We ran HSE12s on a neutral nickel-site vacancy (VNi) (6-fold site) in Ti6Ni7 (R-3m, no. 166) (52-atom simulation cell) and found that its average DOS within approximately ±0.4 eV of the Fermi level is 0.773 states/eV per atom.

We ran DFT-PBEsol on the (10-10) facet of Mg4Pd2Ag3 (P-3m1, no. 164) (film thickness 7.8 Å) and found that its surface formation energy is 1.27 J m-2.

We ran PET-OMat-S (machine-learned potential) on an yttrium atom occupying a calcium lattice site (YCa) in CaCu3O4 (Cmmm, no. 65) (on 1 of 4 sublattice sites) and found that its energy of substitution is -1.75 eV.

When LaRuNiAs2 (P4/nmm, no. 129) is calculated with PET-OMat-S (machine-learned potential), the Voigt–Reuss–Hill shear modulus is 65.04 GPa, the Young's modulus E in the Hill approximation is 166.8 GPa, the c11 is 209.7 GPa, the c12 is 92.60 GPa, the c13 is 86.95 GPa and the c33 is 196.2 GPa.

We ran WC on neutral interstitial calcium (Ca(i)) in Ca3LaAu4 (Im-3m, no. 229) (32-atom simulation cell) and found that its average DOS within approximately ±0.4 eV of the Fermi level is 0.664 states/eV per atom.

We ran MACE-MPA-0 (machine-learned potential) on a neutral Ag vacancy (10-fold site) in Ca5Ag3 (Fmmm) (32-atom cell, Ag-rich) and found that its defect formation enthalpy ΔH_f is 1.15 eV.

We ran r²SCAN+D4 on the (100) surface of Cs2CaCl2I2 (I4/mmm) (8.1 Å film) and found that its theoretical E_g^dir is 4.291 eV.

We ran DFT-r2SCAN on the (100) facet of CaIr2SiGe (I4mm, no. 107) (film thickness 6.2 Å) and found that its theoretical bandgap energy is 0.00 eV.

When the (100) facet of MgLaZn2In (I-4m2, no. 119) (film thickness 4.4 Å) is calculated with DFT-HSE06 (remark: doubtful: it includes the strain energy of another functional's geometry), the surface formation energy is 1.02 J m-2.

When Ba2Pd6GaAl (R-3) is calculated with DFT-PBEsol (remark: without LO-TO splitting), the highest phonon wavenumber at q = 0 (without LO–TO splitting) is 347 cm⁻¹.

When a scandium atom occupying a hafnium lattice site (ScHf) (site 1 of 2) in Hf2TiNbSi8 (Pm, no. 6) (on 1 of 4 sublattice sites) is calculated with rev-vdW-DF2 (remark: doubtful: it includes the strain energy of another functional's geometry), the energy of substitution is -0.14 eV.

When a neutral In vacancy (4-fold site) in BaAuIn3 (I4mm) (25-atom cell) is calculated with DFT-r2SCAN, the average DOS within approximately ±0.4 eV of the Fermi level is 0.425 states/eV per atom.